DFT results

[DFT (PBEsol)] MgBe3Cd2Se6 in P1: CBM effective mass = 0.18 m0